Simulation summary

rev-vdW-DF2 gives a 2-atom Au cluster on Si(100)-(2×1), with one H on each dimer atom (lowest form found, including any reaction with the surface) (remark: the same calculation in r2SCAN+rVV10 missed its lab check; it reacts with the surface, and a lower structure may well be missing) an energy gain per atom on clustering of isolated adatoms (positive if clustering is favourable) of 0.36 eV, an E_form per atom (vs. bulk metal) of 0.86 eV and a binding energy per atom relative to free atoms (positive = bound) of 2.51 eV.

PBEsol gives a 2-atom Cu cluster on TiN(111), with a full layer of NH in the places of the next N (lowest form found, unreacted with the surface) (remark: the same calculation in r2SCAN+rVV10 missed its lab check; an idealized termination) an energy gain per atom on clustering of isolated adatoms (positive if clustering is favourable) of 0.04 eV, a dissociation energy for loss of one atom as an isolated adatom of 0.07 eV, an E_form per atom (vs. bulk metal) of 1.68 eV and a binding energy per atom relative to free atoms (positive = bound) of 2.40 eV.

r2SCAN+rVV10 gives a 5-atom bismuth nucleus on the surface of monolayer MoS2 (lowest form found, unreacted with the surface) (remark: this method missed its lab check; the program warned about an electronic state) an energy gain per atom on clustering of isolated adatoms (positive if clustering is favourable) of 1.68 eV, a dissociation energy for loss of one atom as an isolated adatom of 1.13 eV, a binding energy per atom relative to free atoms (positive = bound) of 2.01 eV and an energy required to break up into separate 3- and 2-atom clusters on the surface of 2.28 eV.

HSE06+D3(BJ)//r2SCAN+rVV10 predicts that a 2-atom Fe cluster on bare monoclinic HfO2(-111) (lowest form found, unreacted with the surface) (remark: the same calculation in r2SCAN+rVV10 missed its lab check; rests on an intact structure that is metastable against reacting with the surface; the program warned about an electronic state) has an energy gain per atom on clustering of isolated adatoms (positive if clustering is favourable) of 0.19 eV and a dissociation energy for loss of one atom as an isolated adatom of 0.38 eV.

PBEsol gives a 6-atom Cu cluster on α-cristobalite SiO2(101) with 4.9 NH2 per nm² (lowest form found, unreacted with the surface) (remark: the same calculation in r2SCAN+rVV10 missed its lab check; may include a change of the surface itself; the surface is metastable, as it has a lower form) an energy gain per atom on clustering of isolated adatoms (positive if clustering is favourable) of 1.44 eV, a dissociation energy for loss of one atom as an isolated adatom of 2.02 eV, an E_form per atom (vs. bulk metal) of 1.58 eV, a binding energy per atom relative to free atoms (positive = bound) of 2.50 eV, an energy required to break up into separate 4- and 2-atom clusters on the surface of 1.67 eV and an energy required to break up into separate 3- and 3-atom clusters on the surface of 2.34 eV.

HSE06+D3(BJ)//r2SCAN+rVV10 predicts that Pd_6 on clean α-Al2O3(0001) (lowest form found, unreacted with the surface) (remark: the same calculation in r2SCAN+rVV10 missed its lab check; the flat form isn't level) has an energy gain per atom on clustering of isolated adatoms (positive if clustering is favourable) of 0.81 eV, a binding energy per atom relative to free atoms (positive = bound) of 2.36 eV and an energy required to break up into separate 4- and 2-atom clusters on the surface of 1.87 eV.

HSE06+D3(BJ)//r2SCAN+rVV10 gives a 2-atom W cluster on the bare GaN(10-10) surface (lowest form found, unreacted with the surface) (remark: the same calculation in r2SCAN+rVV10 missed its lab check; rests on an intact structure that is metastable against reacting with the surface) an energy gain per atom on clustering of isolated adatoms (positive if clustering is favourable) of 0.80 eV, a dissociation energy for loss of one atom as an isolated adatom of 1.60 eV and a binding energy per atom relative to free atoms (positive = bound) of 4.88 eV.